DFT results

When N on O's site in amorphous InGaZnO4 of low density (5.53 g/cm³) (at an O site originally bonded to Zn at 1.82 Å, Ga at 1.90 Å, In at 2.21 Å, In at 2.49 Å) is calculated with HISS (remark: a learned potential made the glass; not checked against measurements, and a related check on crystals missed; a single hole may be bound too weakly; one site in one model), the (+/0) defect level below the bottom of the conduction band is 2.68 eV, the (0/-) defect level below the bottom of the conduction band is 1.46 eV, the (+/0) defect level above the top of the valence band is 0.62 eV and the (0/-) defect level above the top of the valence band is 1.85 eV.